Simulation summary

Formula  Symmetry  Method  Remark  Computed Eg sampled on the k-grid (possibly larger than the full-zone gap, set to 0 when less than 0.1 eV) [eV]
CoNiSiO4  P21/c  PBE+U  -  2.99
Dy₂CrSbO₇  Imma, No. 74  DFT-r2SCAN  4f levels left out  1.70
Mn₃Pd₂BiSb  Fd3̄m, No. 227  DFT-PBE  -  0.00
G-phase Zr₆Co₇Al₁₆  -  DFT-PBE  -  0.00
PrCo₄In₈  I4/mmm, No. 139  DFT-PBE  4f levels left out  0.00
NiRh₂F₈  P2₁/c, No. 14  PBE+U  -  0.00
K2MnSi3O9  R3  DFT-r2SCAN  -  2.31
Rb₂K₂Co₃O₅  P1̄, No. 2  DFT-r2SCAN  -  0.96
Dy₄FeZn₄Ge₆  Cmc2₁, No. 36  DFT-PBE  4f levels left out  0.00
Li₂Cr₆AgO₁₂  P3̄, No. 147  DFT-r2SCAN  -  0.00
ordered Na₁.₅Li₀.₅CrO₃  C2/m, No. 12  DFT-r2SCAN  -  0.14
Sm3Ni2Cd  Fd-3m  DFT-PBE  4f levels left out  0.00